Simulation summary

silicon-I, ruthenium interstitial defect (Ru_i), charge +1, spin 1/2, about D2d symmetry, nucleus: Si with 4 Si at 2.36 Å, 6.11 Å from the atom with the most spin, mean of 8 alike
functional: PBEsol on HSE06 geometries
Voronoi spin population of the atom: 0.006 electrons

alpha-quartz SiO2 (P3221), interstitial F next to interstitial H, charge +1, spin 1/2, about C1 symmetry, nucleus: Si with 4 O at 1.59 to 1.69 Å, 1.69 Å from the atom with the most spin
functional: DD-PBE0 on HSE06 geometries
remark: HSE06, which gave the structure, may spread the hole too far
Voronoi spin population of the atom: -0.008 electrons

4H-silicon carbide, vacancy on the carbon sublattice neighboring substitutional phosphorus on the carbon site (V_C–P_C), 4H polytype, charge 0, spin 1/2, on the hexagonal site of C and the quasi-cubic site of C, about Cs symmetry, nucleus: C with 4 Si at 1.87 to 1.95 Å, 3.58 Å from the atom with the most spin, mean of 2 alike
functional: r²SCAN on HSE06 geometries
remark: this charge is never the stable one
Voronoi spin population of the atom: 0.033 electrons

beta-Si3N4 (P63/m), C on Si's site next to interstitial H, charge 0, spin 1/2, about Cs symmetry, nucleus: Si with 4 N at 1.73 Å, 4.87 Å from the atom with the most spin, mean of 2 alike
functional: r²SCAN on HSE06 geometries
remark: this charge is never the stable one
Voronoi spin population of the atom: 0.001 electrons